{"formula": "rock-salt NbC", "sg": "Fm-3m", "case": "neutral Nb vacancy (VNb), supercell of 32 atoms", "xc": "rev-vdW-DF2", "density of states within about 0.4 eV of the Fermi energy [states/eV per atom]": 0.349}
{"formula": "BNbO4 (110) surface", "sg": "I41/amd", "case": "film 6.5 angstroms in thickness", "xc": "HSE06@PBE", "theoretical minimum vertical band gap [eV]": 4.963}
{"formula": "Al6FeMo (010) surface", "sg": "C2/m", "case": "film 3.6 angstroms in thickness", "xc": "DFT (PBEsol)", "remark": "doubtful", "density of states within about 0.2 eV of the Fermi energy [states/eV per atom]": 0.764}
{"formula": "AlIn2P2Sb", "sg": "Imm2", "xc": "PW91", "conduction-band effective mass [m_e]": 0.06}
{"formula": "W2Mo2S3Se5", "sg": "Pm", "xc": "PBE+D3(BJ)", "unit cell dimension a [Å]": 5.588, "unit-cell parameter b [Å]": 3.231, "lattice parameter c [Å]": 12.57}
{"formula": "ZrHf2Se6", "sg": "C2/m", "case": "isolated sheet, 2-layer stack", "xc": "PBE+D3(BJ)", "⟨dNN⟩ [Å]": 2.673, "thickness excluding van der Waals radii [Å]": 9.272, "average spacing between neighboring layers [Å]": 6.088}
{"formula": "GaInNAs (11-20) surface", "sg": "R3m", "case": "film 7.4 angstroms in thickness", "xc": "DFT (PBE)", "theoretical band gap Eg [eV]": 0.21}
{"formula": "FeNi (11-20) surface", "sg": "P-6m2", "case": "film 3.7 angstroms in thickness", "xc": "RPBE", "remark": "doubtful: it includes the strain energy of another functional's geometry", "surface energy σ [J m⁻²]": 2.17}